Calculated properties

Ba2CuAgNi2F12 in C2, no. 5 / DFT (LDA) / maximum local spin moment: 1.828 μB
In4GeS3 in Pmmn, no. 59, (100) slab, 13.9 Å film / vdW-DF3-opt2 / density of states N(E) averaged over approximately EF ± 0.2 eV: 0.254 states/eV per atom
Ni2AgCuIn8 in P422, (110) surface, 9.3 Å film / hybrid DFT (HSE06) (remark: doubtful: it includes the strain energy of another functional's geometry) / surface energy: 0.62 J m⁻²
Pb2Zr3O8 in C2/m, no. 12 / hybrid DFT (HSE06) / calculated E_gap: 4.55 eV